Computed values

According to HSE06, Sn2AsSe (space group R-3m) has a volume of 25.1 Å3/atom.

At the GFN1-xTB (tight binding) level, SnSi7 (space group P-4m2) (+2.4% biaxial strain in the (001) plane) shows a strain energy of 9.074 meV per atom and a mean biaxial stress (tension positive) of 2.579 GPa.